Within r2SCAN, TaVCo [Ima2] is found to have a density of 11.58 g/cc, an average nearest-neighbor distance of 2.474 Å, a cell parameter a of 4.840 Å, a unit cell dimension b of 5.909 Å, a unit-cell parameter c of 5.834 Å and an average nearest-neighbor distance around Ta (CN = 15) of 2.880 Å. Rb10CuAuO4Te2 [I4/mmm] was studied in r2SCAN, where its density equals 3.950 g/cc, its average nearest-neighbor distance equals 2.623 Å, its cell parameter a equals 8.017 Å, its unit-cell parameter c equals 18.76 Å, its average nearest-neighbor distance around Cu (CN = 2) equals 1.797 Å and its average nearest-neighbor distance around Au (CN = 2) equals 2.006 Å. LiCuAg3Zn4 [Imm2] was studied in r2SCAN, where its density equals 8.242 g/cc, its average nearest-neighbor distance equals 2.619 Å, its cell parameter a equals 3.958 Å, its unit cell dimension b equals 8.124 Å, its unit-cell parameter c equals 8.216 Å and its average nearest-neighbor distance around Ag (CN = 12) equals 2.783 Å. Within r2SCAN+D3(BJ), SnPt2STe4Se [Cm] is found to have a density of 8.101 g/cc, an average nearest-neighbor distance of 2.594 Å, a cell parameter a of 20.34 Å, a unit cell dimension b of 3.944 Å, a unit-cell parameter c of 5.777 Å and an angle β between the conventional lattice vectors a and c of 90.65 °. La4SnPbGe4 [P4/m] was studied in r2SCAN, where its density equals 7.229 g/cc, its average nearest-neighbor distance equals 2.899 Å, its cell parameter a equals 7.770 Å, its unit-cell parameter c equals 4.460 Å, its average nearest-neighbor distance around Sn (CN = 4) equals 3.102 Å and its average nearest-neighbor distance around Pb (CN = 4) equals 3.144 Å. PdFe2Cu2Ni2 [P-1] was studied in r2SCAN, where its density equals 9.183 g/cc, its average nearest-neighbor distance equals 2.475 Å, its cell parameter a equals 4.344 Å, its unit cell dimension b equals 4.458 Å, its unit-cell parameter c equals 4.527 Å and its average nearest-neighbor distance around Cu (CN = 12) equals 2.566 Å. ZrNbSn2Se8 [Pm] was studied in r2SCAN+D3(BJ), where its density equals 5.668 g/cc, its average nearest-neighbor distance equals 2.637 Å, its cell parameter a equals 6.718 Å, its unit cell dimension b equals 3.738 Å, its unit-cell parameter c equals 12.29 Å and its angle β between the conventional lattice vectors a and c equals 90.05 °. Within PBEsol, MgPrPtIn3 [Pmma] is found to have a density of 8.799 g/cc, an average nearest-neighbor distance of 2.784 Å, a cell parameter a of 8.281 Å, a unit cell dimension b of 4.314 Å, a unit-cell parameter c of 7.446 Å and an average nearest-neighbor distance around Pr (CN = 13) of 3.398 Å. Within r2SCAN, Sc2TeSe [P4/mmm] is found to have a density of 5.314 g/cc, an average nearest-neighbor distance of 2.849 Å, an average nearest-neighbor distance around Se (CN = 6) of 2.850 Å and an average nearest-neighbor distance around Te (CN = 6) of 2.850 Å. Fe5CoPdPt3 [Pmm2] was studied in r2SCAN, where its density equals 12.71 g/cc, its average nearest-neighbor distance equals 2.595 Å, its cell parameter a equals 2.744 Å, its unit cell dimension b equals 3.590 Å, its unit-cell parameter c equals 13.65 Å and its average nearest-neighbor distance around Pt (CN = 12) equals 2.686 Å. Ga4Al5InP4Sb6 [Cm] was studied in r2SCAN, where its density equals 4.428 g/cc, its average nearest-neighbor distance equals 2.492 Å, its cell parameter a equals 34.46 Å, its unit cell dimension b equals 4.181 Å, its unit-cell parameter c equals 7.219 Å and its angle β between the conventional lattice vectors a and c equals 94.10 °. Within HSE06, Ra4Mg4Sb3PH4 [P3m1] is found to have a density of 5.598 g/cc, an average nearest-neighbor distance of 2.332 Å, a cell parameter a of 9.422 Å, a unit-cell parameter c of 5.409 Å, an average nearest-neighbor distance around P (CN = 3) of 2.583 Å and an average nearest-neighbor distance around Sb (CN = 3) of 2.831 Å.